Simulation summary

r²SCAN+rVV10 run on Hf₀.₅Zr₀.₅O₂ (polar orthorhombic Pca2₁) doped with Sr on 3.12% of the cation sublattice and charge-balanced by vacancies on 1.56% of O sites, (001) film, -2% biaxial strain, one Zr₁₆Hf₁₅SrO₆₃ SQS finished: mean polar displacement of the anions from their fluorite sites = 0.296 Å
r²SCAN+rVV10 run on polar orthorhombic (Pca21) HfO2 with N on 3.12% of the anion sites and compensating vacancies on 1.56% of the O sites, (111) film at -2% biaxial strain, Hf32O61N2 cell finished: mean polar displacement of the anions from their fluorite sites = 0.281 Å